Calculated properties

Al₂AsSb (R3m), uniaxial strain ε = +0.5% along [112̄0] / HSE06 hybrid DFT / calculated smallest valence-to-conduction band gap at the same k-point 1.109 eV
CdPbBi2 (I-42d) / HSE06 hybrid DFT / calculated electronic band gap 0.00 eV